Computed values

## Nb3Ru6MnFe2 (Immm)
PET-OMat-S (machine-learned potential) results
compression modulus: 225 GPa

## MgTaZn2 (Fm-3m, no. 225)
HSE12 results
compression modulus: 104 GPa

## alpha-B (R-3m, no. 166), P = 7.5 GPa
r2SCAN meta-GGA results
compression modulus: 244 GPa
measured: B (phase not stated) at ambient pressure: bulk modulus = 178 GPa

## TaTiSi (I4/mmm, no. 139)
HSE06 hybrid DFT results
compression modulus: 190 GPa

## NiPt2B3 (C2/m, no. 12)
DFT (PBEsol) results
compression modulus: 219 GPa

## CoIrGe2Si2 (R-3m)
PET-OMat-S (machine-learned potential) results
compression modulus: 143 GPa

## CsKLi2ZrSe4 (P2, no. 3)
PET-OMAD-S (machine-learned potential) results
compression modulus: 15 GPa

## C9Si (R3m, no. 160)
PET-OMat-S (machine-learned potential) results
compression modulus: 344 GPa

## CdHgZn2Te4 (I-4, no. 82)
PET-OMat-S (machine-learned potential) results
compression modulus: 38 GPa

## YCuOSe (P4/nmm, no. 129)
PET-OMat-S (machine-learned potential) results
compression modulus: 80 GPa

## YPd7 (Fm-3m, no. 225)
HSE06 hybrid DFT results
compression modulus: 147 GPa

## Y2Rh3Zn (R-3m)
DFT (PBEsol) results
compression modulus: 146 GPa